Pb$_2$S$_2$SnTe (Immm), (001)-plane biaxial strain: -1.5% by WC → computed E$_g$ 0.00 eV